Calculated properties

Within r²SCAN, Zr2CoGa3 intermetallic in P63/mmc is found to have a total magnetic moment per atom of 0.42 μ_B/atom.